Calculated properties

We ran r2SCAN with HSE06 band edges on Tl-site Mg in potassium thallium oxide (KTlO2) (R-3m) (growth conditions giving the lowest defect formation energy) (remark: further charges may be stable) and found that its E_form (E_F at midgap) is 1.43 eV. We ran HSE06 on Li on Cd's site in Cd2Sn2SbP3 (C2) and found that its (0/-) CTL above the VBM is 0.03 eV and its (0/-) CTL below the CBM is 0.78 eV. When a (010)-oriented surface of Sc4Te3Se (Cmmm) (terminated by Sc over 2 Te and, on the other side, terminated by Sc2TeSe over Sc) is calculated with r²SCAN, the mean specific surface energy is 0.39 J m-2 and the average tensile surface stress (τ_11 + τ_22)/2 is 2.1 N/m. When a native Ir interstitial in iridium sulfide (Ir2S3) (Pbcn) is calculated with r2SCAN with HSE06 band edges, the unpaired-spin count for q = +3 is 0.00, the unpaired-spin count for q = +2 is 1, the unpaired-spin count for q = +1 is 0.00, the unpaired-spin count for q = 0 is 1 and the unpaired-spin count for q = -1 is 0.00. When the (110) surface of Cd4TeSe3 (P-43m) (ending in Cd2Se2 over Cd2TeSe, from the bulk band edges) is calculated with r2SCAN+rVV10, the E_vac − E_CBM is 4.88 eV. When Pt vacancy in Rb2Pt3S4 (Fmmm) (site 8e at 0.25 0.25 0, in the growth that favours it most) is calculated with r2SCAN+rVV10 with HSE06 band edges (remark: further charges may be stable), the formation energy at the VBM for charge state +2 is 1.69 eV, the formation energy at the VBM for charge state -1 is 2.35 eV and the formation energy at the VBM for charge state -2 is 3.60 eV. When a (010)-oriented surface of mercury zinc sulfide (HgZn3S4) (Pmn2_1) (terminated by HgZnS over S) is calculated with r²SCAN, the azimuthally averaged tensile surface stress is 0.1 N/m. We ran r2SCAN+rVV10 on a (011)-oriented surface of AgLaBaTe2S (Cmcm) (terminated by Ag over Te) and found that its out-of-plane displacement of outer silver atoms (positive away from the slab centre) is -0.34 Å.